Computed values

Formula  Symmetry  System  Theory  E<sub>f</sub> [eV]
MnCo  Pm-3m  neutral Co vacancy, Co-rich  r2SCAN meta-GGA  2.61
Li4Ni2Si3O10  C2/c  neutral O vacancy, O-rich  r2SCAN+U  5.55
Ga<sub>2</sub>Si<sub>2</sub>O<sub>7</sub>  C2/c  neutral Ga-site vacancy, Ga-rich  r2SCAN meta-GGA  10.81
Sc<sub>2</sub>PdCu  P4/mmm  neutral Sc-site vacancy, Sc-rich  r2SCAN meta-GGA  2.22